DFT results

Crystal, Case, Method, Remark, "EB(As 3d, with defect) − EB(As 3d, same atom without defect) [eV]", "As 3d chemical shift due to initial-state effects, relative to the same atom in the defect-free system [eV]", Final-state (screening) contribution to the As 3d binding energy shift relative to the same atom in the defect-free structure [eV]
Al2O3/In0.5Ga0.5As(110) interface, "As atom (bonded to 2 Ga at 2.52 to 2.56 Å, 1 As at 2.57 Å and 1 In at 2.78 Å; 1.8 Å from the defect's centre; 1.4 Å into the In0.5Ga0.5As from the interface) at an As dangling bond (backed by two Ga and one In) with added F (charge 0; 0.3 Å into the amorphous Al2O3 from the interface) in a stack", PBEsol ΔSCF on HSE06 geometries, atoms' shifts narrowly missed their lab check; one small model of the interface; the alloy is an ordered stand-in; the passivant doesn't stay bonded at the defect; the defect has rebonded away from its first site, -0.23, 0.26, -0.49